{"formula": "gaseous Zr(NMe2)4(SMe2)", "xc": "PBE0-D3(BJ)", "r_min(Zr–N), centre to ligand [Å]": 2.064, "longest Zr-N bond length, centre to ligand [Å]": 2.075, "coordination bond length Zr-S, central atom to ligand [Å]": 2.950, "central Zr atomic charge from intrinsic atomic orbitals [e]": 1.34, "QTAIM atomic charge q(Zr) at the central atom [e]": 2.40}